Simulation summary

The reaction Si-O + CH3OH → Si-OCH3 + H-O of one molecule with one Si-O bond in amorphous SiOCN with 11% H (modelled as Si40O40N18C10H14) (lowest found in a search over such bonds) was studied in rev-vdW-DF2 on r²SCAN+rVV10 geometries (remark: the same calculation in r2SCAN+rVV10 missed its lab check on reaction energies; the glass is a bond-switching model), where its reaction energy (from the free gas and the empty glass, negative if favourable) equals -0.58 eV.